WMo2 in I4/mmm, #139 by DFT-PBEsol -> B_0 296 GPa
ordered Zr0.75Ti0.25C in Pm-3m, #221 by DFT-PBEsol -> B_0 238 GPa
hexagonal InN, +2.4% equibiaxial strain in (0001) by DFT-PBEsol -> B_0 118 GPa [experimental value: unstrained InN (wurtzite, P63mc): bulk modulus 125 GPa (X-ray diffraction)]
zinc-blende InP in F-43m, #216, -1% equibiaxial strain in (001) by DFT-PBEsol -> B_0 69 GPa [experimental value: unstrained InP (F-43m): bulk modulus 72.47 GPa]
ThCr2Si2-type ScCo2Si2 by DFT-PBEsol -> B_0 172 GPa
zinc-blende ZnSe by PET-OMAD-S (machine-learned potential) -> B_0 62 GPa [experimental value: bulk modulus 59.5 GPa (cubic, single crystal, 298 K, from single-crystal elastic constants at constant E)]
BN in F-43m by DFT-PBE -> B_0 372 GPa [experimental value: bulk modulus 401 GPa (cubic, polycrystal, 298 K)]
CoCuAl2 in Fm-3m, #225 by DFT-PBEsol -> B_0 162 GPa
YScN2 in P-4m2, #115, constrained to the YGaN2 lattice by DFT-PBEsol -> B_0 187 GPa
ordered AlAs0.5Sb0.5 in P-4m2, #115 by PET-OMat-S (machine-learned potential) -> B_0 58 GPa
HfZn3 in Fm-3m, #225 by DFT (LDA) -> B_0 137 GPa
zinc-blende GaP by DFT-PBEsol -> B_0 85 GPa [experimental value: bulk modulus 88 GPa (293 K)]
fcc La by DFT-PBEsol -> B_0 27 GPa [experimental value: bulk modulus 24.8 GPa (fcc)]
B2 MgAg in Pm-3m, #221 by DFT-r2SCAN -> B_0 70 GPa [experimental value: bulk modulus 64.8 GPa (beta', single crystal, 350 K, from single-crystal elastic constants)]
TaMo2B6 in R-3m, #166 by DFT-PBEsol -> B_0 313 GPa
Si2As2O in Cmc21, #36 by DFT-PBE -> B_0 32 GPa